Crystal  Space group  Functional  Cell volume per atom [Å³ per atom]
SnGe7B24  Cm  HSE06  10.8
Cs2MoO3  Cmcm  r²SCAN+U  20.5
BeW3O7  P63  r²SCANh  10.2
Na2Pt2Ge  Immm  r²SCAN  20.2